DFT results

According to DFT-r2SCAN, NbV2W2 [R-3m, rhombohedral] has an elastic modulus c11 of 293 GPa, an elastic modulus c12 of 203 GPa, an elastic modulus c13 of 202 GPa, an elastic modulus c33 of 273 GPa, an elastic modulus c44 of 73.6 GPa and an elastic modulus c14 of 20.1 GPa.
At the DFT-r2SCAN level, MgAl5 [P1, triclinic] shows an optical absorption per unit volume of a small spherical particle in water between 400 and 700 nm of 2.3 μm²/μm³ and an optical absorption per unit volume of a small spherical particle in water between 700 and 1350 nm of 0.61 μm²/μm³.
At the DFT-r2SCAN level, Mn2Au6Al [P4_2/mnm, tetragonal] shows a mean Mn Bader volume of 10.8 Å³, a mean Au Bader volume of 20.4 Å³ and a mean Al Bader volume of 6.0 Å³.
At the DFT-r2SCAN level, HfTiPd [P4/nmm, tetragonal] shows a mean atomic volume of 17.6 A^3/atom.
According to r²SCAN+U+rVV10, Fr3FeCl5 [I4/mcm, tetragonal] has an average Bader charge of Fr of 0.88 e, an average Bader charge of Fe of 1.30 e and an average Bader charge of Cl of -0.79 e.
According to r²SCAN+rVV10, Y2PoS2 [P-3m1, trigonal] has a mean Y Bader volume of 15.7 Å³, a mean Po Bader volume of 45.6 Å³ and a mean S Bader volume of 29.2 Å³.
According to r²SCAN+rVV10, Rb3AuTe [P2_1/m, monoclinic] has a Te 5p electron count per atom (filled states) of 5.3 and a tellurium 5p band centre (filled states only, valence band top at zero) of -1.66 eV.
At the DFT-r2SCAN level, ScZnSi [P63/mmc] shows a real part of the relative permittivity at 633 nm of 5.1 and an absorptive part ε2 of the complex permittivity for 633 nm light of 19.